| crystal | case | method | remark | result |
|---|---|---|---|---|
| the gas-phase dissociation PF4 → PF3 + F | - | PBE0-D3(BJ)//ωB97X-D3(BJ) | not checked against measurements | bond dissociation energy D_0 2.47 eV |
| boron adatom on a free-standing trigonal-prismatic (2H) MoS2 monolayer | - | r2SCAN+rVV10 | the same atoms are lower as another defect; such values missed their lab check | trap level Et − Ev (0/+1) 0.89 eV; trap depth Ec − Et (0/+1) 0.87 eV; vacuum-referenced (+1/0) charge transition level -5.27 eV; trap level Et − Ev (-1/0) 1.85 eV; trap depth Ec − Et (-1/0) -0.09 eV; vacuum-referenced (0/-1) charge transition level -4.31 eV |
| Ga–N bond cleavage in Ga(OH)2(H2O)-NHGa(OH)2(H2O) (a cluster model of GaN) by F⁻ in aqueous solution | 3 further explicit waters, etchant at 1 mol/L, a path on which the metal first binds the new group | ωB97M-V/SMD//B3LYP-D4 | this method missed its lab check; the change with temperature is unreliable; the metal has fewer neighbors than in many solids, so may react far more easily than its film; the metal may hold too few waters; ωB97M-V's barriers on metals are below measured ones; forms with a further bridge, which can be much lower, were left out | Gibbs free energy barrier at 80 °C (largest rise from the reactants or any preceding minimum) 53.3 kJ mol⁻¹; log10 of the per-bond transition state theory rate in s⁻¹ at 80 °C in 1 M etchant 5.0 |
| gaseous GaF3(PMe3)⁺ | doublet, in loosely held pieces, cation of: trifluoro(trimethylphosphine)gallium | ωB97X-D3(BJ) | - | Hirshfeld charge on Ga 0.86 e; minimum Hirshfeld atomic charge q(F) -0.26 e; most positive fluorine Hirshfeld atomic charge -0.24 e; Ga Hirshfeld spin population 0.02; lowest Hirshfeld spin population (Nα − Nβ) on one F atom 0.00; most positive spin population of an individual fluorine atom from Hirshfeld analysis 0.02 |
| monoclinic (P21/c) Hf0.5Zr0.5O2 with Gd on 6.25% of the cation sites, Ga on 6.25% of the cation sites and compensating vacancies on 3.12% of the O sites | stress-free, one quasi-random Hf14Zr14Gd2Ga2O62 cell | HSE06 | - | average clamped static dielectric constant 18.4; lowest principal static dielectric constant at constant strain 15.8; intermediate principal static dielectric constant at constant strain 19.1; largest principal static relative permittivity ε^S 20.2 |
| H abstraction from SiH2N(C(CH3)(NCH3))(CH3)* by the Si-terminated RhSi(011) surface (MnP-type, b < a < c) to give SiHN(C(CH3)(NCH3))(CH3)* and H* | - | optB88-vdW//rev-vdW-DF2 | the same calculation in rev-vdW-DF2 missed its lab check | activation barrier relative to the adsorbed reactant 0.19 eV |
| a-GaZnO (Ga:Zn = 5:1) | Ga atom (bonded to 4 O; 3.63 Å from the defect) at an O vacancy holding two H (charge 0; as two H on metals; the missing O was bonded to 2 Ga and 2 Zn; nearest metals Zn at 1.8 Å, Ga at 2.0 Å, Ga at 2.1 Å, Zn at 2.3 Å and Ga at 3.3 Å) | r²SCAN | such values missed their lab check; a learned potential made the glass; the sign means little, as η is near 1 | ⁷¹Ga C_Q -11.9 MHz; asymmetry parameter of the nuclear quadrupole interaction 0.93 |
| the gas-phase ion-pair formation e⁻ + RhCp(PF3) → RhCp⁺ + PF3⁻ + e⁻ | - | ωB97M-V//ωB97X-D3(BJ) | not checked against measurements; a ground state's spin is unsure | thermodynamic threshold energy at 0 K 8.68 eV |